Simulation summary

- FrAg3O2 in P-3m1: r2SCAN+rVV10 shifted to the HSE06 gap ordinary refractive index at 589 nm 2.33, RI at 589 nm (along c) 2.05
- C13H8ClNO4 in Cc: r2SCAN+rVV10 shifted to the HSE06 gap RI at 589 nm (along b) 1.64, index of refraction at 589 nm for light polarized 31° from the c-axis 1.89, refractive index n at 50° from [100] (λ = 589 nm) 1.98
- Rb2KHgF5 in Immm: r2SCAN shifted to the HSE06 gap refractive index n_a at 589 nm 1.52, RI at 589 nm (along b) 1.49, RI at 589 nm (along c) 1.50
- KCeAgTe3 in P21/m: r2SCAN+rVV10 shifted to the HSE06 gap index of refraction at 589 nm for light polarized 44° from the c-axis 3.29, RI at 589 nm (along b) 2.89, refractive index n at 26° from [100] (λ = 589 nm) 2.90